Within HSE06-D3(BJ)//r2SCAN+rVV10 with a ωB97M-V cluster correction, the reaction H2 → H* + H* (dissociative adsorption) on fully dehydroxylated α-quartz SiO2(0001) surface terminated by siloxane bridges (simulation cell of area 1.44 nm²) (remark: r2SCAN+rVV10 missed its lab check on barriers; another bond may react more easily; may be largely strain) is found to have an E(TS) − E(adsorbed reactants) of 3.20 eV, an E(TS) − E(separated reactants) of 3.15 eV and an Ea,rev of 0.71 eV. The etch step (*N)3Si(NH2) + HF(g) → (*N)2SiF(NH2) + *NH (HF breaking the Si-N back bond) on a-Si3N4 (NH2 areal density = 4.3 nm⁻², NH areal density = 4.3 nm⁻²) (Si center with Si-N distances of 1.73, 1.73, 1.79 and 1.79 Å before reaction, 1.79 Å bond cleaved, 1.16 nm² simulation cell) was studied in r2SCAN+rVV10 (remark: this method missed its lab check on barriers; a higher saddle may lie on the way; its edge-sharing tetrahedra may be unusually reactive; one patch of a glass that a learned potential made; one site of one small amorphous model; the surface is metastable, as it has a lower form), where its E(TS) − E(adsorbed reactants) equals 0.90 eV and its ΔE‡ measured from the separated reactants equals -0.12 eV. The reaction GeH3* → GeH2* + H* (decomposition of an adsorbed fragment; the group's H moves to a surface Si atom that is two bonds from its site, and its Ge atom bonds to a surface Si atom that is bonded to its site) at two neighbouring rebonded atoms at a step's foot (Si-GeH3 and Si-H) on (001)-oriented silicon with an otherwise bare 2×1 surface and rebonded SB step edges (surface supercell of 4.73 nm²) was studied in RPBE//r2SCAN+rVV10 (remark: r2SCAN+rVV10 missed its lab check on barriers; a bare dimer is flat rather than buckled in some state; a spin crossing wasn't calculated; its electronic state is in doubt; the steps were kept buckled, though a level form with spins is lower in some methods), where its forward reaction barrier, Ea,fwd equals 0.58 eV and its Ea,rev equals 1.04 eV.